Simulation summary

* the aqueous conversion of [In(OH)(H2O)5]²⁺ (octahedral, singlet) to [In(OH)(H2O)4]²⁺ (trigonal bipyramidal, singlet), balanced by liquid water: LC-ωPBE-D3(BJ)/SMD//B3LYP-D4 with no outer waters (remark: not checked against measurements) standard Gibbs energy change at 25 °C 21.9 kJ/mol
* aqueous conversion of [CeF3(H2O)5]⁺ (dodecahedral, singlet) to [CeF3(H2O)6]⁺ (tricapped trigonal prismatic, singlet), any H2O consumed or released counted as liquid water: ωB97M-V/SMD//B3LYP-D4 with no outer waters (remark: not checked against measurements) standard Gibbs energy change at 25 °C 16.5 kJ/mol